At the r2SCAN ΔSCF level, the gallium-oxygen pair (Ga_{Zn}–O_{i}) in InGaZnO4 in P2/m, monoclinic (Ga and Zn ordered in rows, charge -1, on the O site with 2 Ga at 1.89 to 1.90 Å and 2 Zn at 1.99 to 2.34 Å, atom: Zn with 6 O at 1.99 to 2.25 Å, 2.0 Å from the defect) (remark: such values missed their lab check, which had only other elements) shows a core-level Zn 2p binding-energy shift (relative to the perfect crystal) of -0.74 eV, an initial-state part of the Zn 2p shift (relative to the perfect crystal) of -0.87 eV and a final-state (screening) part of the Zn 2p shift (relative to the perfect crystal) of 0.13 eV. At the HSE06 ΔSCF on r2SCAN geometries level, a Zn atom (neighbours O at 1.94, 1.95, 1.96 and 2.01 Å; nearest metal Zn at 2.95 Å) in In-Ga-Zn oxide (amorphous, 1:1:4 metal atomic ratio) (no defects, quench #2) (remark: not checked against measurements; a learned potential made the glass) shows a core-level Zn 2p binding-energy shift (relative to its element's mean in the defect-free film) of -0.17 eV.